Q: What does MACE-MPA-0 (machine-learned potential) give for VFeCo2N (space group Pmmm)?
A: The average volume per atom is 10.5 A^3/atom.